Calculated properties

Compound, Space group, Functional, Result
zinc-blende MgTe, -, r2SCAN+rVV10, density-of-states mass of conduction electrons 0.40 m0; effective density of states at the conduction band edge at 300 K 6.3e+18 cm⁻³; energy distance from the lowest conduction band to the next 0.85 eV; effective mass (holes) 0.96 m0; hole density-of-states effective mass 3.5 m0; valence-band effective DOS at 300 K 1.6e+20 cm⁻³
MgH4C4O6, I222, DFT-r2SCAN, density-of-states mass of conduction electrons 5.1 m0; effective density of states at the conduction band edge at 300 K 2.9e+20 cm⁻³; energy distance from the lowest conduction band to the next 0.12 eV; effective mass (holes) 4.0 m0; hole density-of-states effective mass 3.5 m0; valence-band effective DOS at 300 K 1.7e+20 cm⁻³
CrS2O8, P1, r2SCAN+U, density-of-states mass of conduction electrons 6.4 m0; effective density of states at the conduction band edge at 300 K 4.1e+20 cm⁻³; energy separation to the next conduction band of the same spin 0.01 eV; ΔE from CBM to opposite-spin CBM 2.45 eV; effective mass (holes) 10 m0; hole density-of-states effective mass 5.4 m0
SmHCl2, R3m, r2SCAN+rVV10, density-of-states mass of conduction electrons 1.6 m0; effective density of states at the conduction band edge at 300 K 5.3e+19 cm⁻³; energy distance from the lowest conduction band to the next 0.00 eV; effective mass (holes) 1.7 m0; hole density-of-states effective mass 1.8 m0; valence-band effective DOS at 300 K 5.8e+19 cm⁻³